First-principles data

Crystal	Symmetry	Case	Functional	Calculated band-gap energy [eV]	experiment
Sn2ZnCdO6	R3	+3% isotropic strain within the (10-10) plane	DFT (LDA)	0.96	-
IrCaS2O	Cmcm	-	r2SCAN0	0.00	-
Cd2SSe	Cm	-	DFT-PBE	0.67	-
Fe2BaP2I2	C2/m	in the BaFe2P2Br2 lattice	DFT-PBEsol	0.00	-
PtCoB	Ima2	-	DFT-PBE	0.00	-
TiWS3Se	P3m1	in the WZrS3Se lattice	rev-vdW-DF2	0.00	-
ordered GaP0.5As0.5	P3m1	-	PBE0	2.36	GaP0.5As0.5 (alloy, F-43m): band gap = 2.05 eV
ordered Ga0.5Al0.5Sb	Pm	-	HSE06@PBE	1.09	-
Ga3AlAs4	P-4m2	+2% biaxial strain in the (001) plane, other dimensions held	GW (G0W0@PBE)	1.05	Ga0.75Al0.25As (alloy, F-43m): band gap = 1.81 eV (film, 300 K, direct, reflectivity)
TaSbO5	Cmmm	under an applied pressure of 20 GPa	DFT-PBE	1.02	-
PbBr2	R-3m	-	DFT-PBE	2.50	PbBr2 (Pnma): band gap = 4.23 eV (from exciton spectrum)
ordered In0.75Ga0.25N	Pm	-	DFT (LDA)	0.00	-
Mn2LaKO6	P4/mmm	spin-restricted	DFT-PBEsol	0.00	-
rhombohedral BiAlO3	R3c	+2.4% uniaxial strain along [0001]	PW91	2.98	-
SnZnO2	P4mm	under an applied pressure of 4 GPa	GW (G0W0@PBE)	1.34	-
ordered Si0.5Ge0.5	P-6m2	-1% isotropic strain within the (10-10) plane	HSE06@PBE	0.77	Si0.5Ge0.5 (alloy, amorphous): optical gap = 1.43 eV (film, hydrogenated a-Si,Ge:H, about 50 at.% Ge, magnetron sputtered, Tauc plot)